Calculated properties

| Compound | Symmetry | Functional | Theoretical band gap [eV] |
|---|---|---|---|
| CsMg4Sb3 | P4/mmm | LDA (VWN) | 0.95 |